Computed values

| Crystal | Space group | Case | Theory | Energy relative to the P-43m order [meV/atom] |
|---|---|---|---|---|
| ordered AlSb0.75P0.25 | P-43m, #215 | P-42m order | SevenNet-0 (machine-learned potential) | 0.000 |